First-principles data

amorphous In-Ga-Zn oxide (In:Ga:Zn = 2:1:3), O atom (neighbours Zn at 2.01 Å (which has 4 O), In at 2.19 Å (6 O), In at 2.21 Å (6 O), In at 2.23 Å (6 O)), defect-free, quenched sample 1 by r²SCAN (remark: not checked against measurements; a learned potential made the glass) => initial-state O 1s core-level binding energy shift relative to the O average in the defect-free film 0.00 eV
layered hexagonal (held flat) AlN with Nd on 16.7% of the cation sites, stress-free, one quasi-random Al40Nd8N48 cell by HSE06 on r2SCAN+rVV10 geometries (remark: this method missed its lab check; 4f levels left out) => calculated bandgap energy (counting any defect levels) 3.02 eV